Within HSE06 hybrid DFT, interstitial H in amorphous HfO2 (mean over sites, Fermi level at the valence band's top, against H2 molecules) (remark: this method failed its lab check; a learned potential made the glass; the carrier often lies away from the defect) is found to have a defect formation energy E_f in the 0 charge state of 1.68 eV. Within r2SCAN meta-GGA, Os on Ta's site in amorphous Ta2O5 (mean over sites, Fermi level at the valence band's top, against hcp Os and bcc Ta) (remark: the same calculation in HSE06 failed its lab check; a learned potential made the glass) is found to have a defect formation energy E_f in the +1 charge state of 6.37 eV, a defect formation energy E_f in the 0 charge state of 8.00 eV, a defect formation energy E_f in the -1 charge state of 10.43 eV, a defect formation energy E_f in the -2 charge state of 13.37 eV and a defect formation energy E_f in the -3 charge state of 16.77 eV.